DFT results

Within DFT (r2SCAN), LaAgNb2O7 [#123] is found to have a theoretical VBM–CBM gap of 1.43 eV. Th2CuB10 [#55] was studied in DFT (r2SCAN), where its magnetic moment per atom equals 0.00 μB per atom. SnS2 [#227] was studied in hybrid DFT (HSE06), where its magnetic moment per atom equals 0.00 μB per atom. Fe7Ni5 [P4/mmm] was studied in DFT (r2SCAN), where its formation energy equals -0.08 eV per atom. The (201) surface of Sc4Te3Se [Cmmm] was studied in DFT (r2SCAN), where its workfunction equals 3.05 eV. SrMn2Sb2 [#139] was studied in DFT (r2SCAN), where its compression modulus equals 41 GPa. Within DFT (r2SCAN), BaCaTe4(100) [#125] is found to have a specific surface energy of 0.41 J/m². Within hybrid DFT (HSE06), MgZn3Se4 [I-42m] is found to have a tensile modulus of 65.9 GPa, a shear modulus of elasticity of 25 GPa and a bulk modulus of 59 GPa.